Simulation summary

| formula | method | shortest bond from adsorbate C to surface Ta [Å] | longest C-C bond length within the adsorbate [Å] | C-H bond length within the adsorbate [Å] |
|---|---|---|---|---|
| CH2CC on N-terminated ε-TaN(10-11) | rev-vdW-DF2 | 2.08 | 1.43 | 1.10 |